Calculated properties

1. In3GaSe2S2 in P3m1, No. 156, -2% biaxial strain in the (0001) plane: r2SCAN+rVV10 energy relative to the unstrained cell 7.305 meV/atom, mean in-plane stress, positive in tension -2.200 GPa
2. HfSiTe (hafnium silicon telluride), nanosheet, +0.5% biaxial strain in its plane: BLYP (remark: doubtful) density of states within about 0.2 eV of the Fermi level 0.304 states/eV per atom
3. Pb2ZrNbO6 in P4/mmm, No. 123, +1.2% uniaxial strain along [100]: DFT-PBE theoretical band gap 0.00 eV
4. ordered Mg0.375Zn0.625Te in Pmm2, No. 25, Pmm2 order with 25% unlike pairs: DFT-PBEsol formation energy -0.55 eV/atom
5. ordered RuSn0.75Si0.25 in R3, No. 146: DFT-PBE lowest optical phonon at the zone centre (negative if imaginary) 97.03 cm⁻¹
6. HgS in P63mc, -1% uniaxial strain along [11-20]: DFT-PBEsol mean transverse strain 0.351 %
7. CdZnSeTe in Pmm2: rev-vdW-DF2 theoretical smallest direct gap 0.364 eV
8. TiO2 (titanium dioxide) in R32, No. 155: DFT-HSE06 theoretical smallest direct gap 5.392 eV; vs experiment: TiO2 (anatase, I41/amd): smallest direct gap 3.5 eV
9. Zn6Se5Te in R3, No. 146: Stillinger-Weber (force field) bulk modulus 70 GPa
10. Sc2Co3Al9 in Cmcm, No. 63: DFT-PBE formation energy -0.56 eV/atom
11. W2CSi in R-3m, No. 166, at 4.5 GPa: DFT-r2SCAN volume 12.4 Å³/atom
12. Lu4Ni9As5 in R-3m: DFT-PBE volume 15.0 Å³/atom